Calculated properties

orthorhombic W2TaNbSi2 [Fmm2] was studied in HSE12s (remark: without LO-TO splitting), where its highest phonon wavenumber at q = 0 (without LO–TO splitting) equals 482 cm^-1.